Calculated properties

cubic Y2O3 [Ia-3], Ge on Y's site next to interstitial H, charge -1, spin 1/2, on the Y site with 6 O at a mean 2.28 Å, about C1 symmetry, nucleus: Y with 6 O at 2.13 to 2.37 Å, 3.42 Å from the atom with the most spin / PBEsol on HSE06 geometries (remark: this charge is never the stable one; the isotropic part lacks core polarization) / ⁸⁹Y isotropic hyperfine coupling constant -4.43 MHz / anisotropic ⁸⁹Y hyperfine parameter b (A∥ = a + 2b) -1.12 MHz